DFT results

According to hybrid DFT (HSE06), monoclinic Ca2(CN2)Te (space group #12) has a calculated band gap of 2.88 eV.
At the DFT (r2SCAN) level, double perovskite BaNdMn2O6 (remark: 4f levels left out) shows a calculated band gap of 0.00 eV.
According to DFT (PBE), rhombohedral LiCr2VO6 (lithium chromium vanadium oxide) (space group #146) has a calculated band gap of 0.79 eV.
At the hybrid DFT (HSE06) level, NaInS2 (space group P2/m) shows a calculated band gap of 0.70 eV. When NaInS2 (R-3m) is measured, the band gap is 2.3 eV.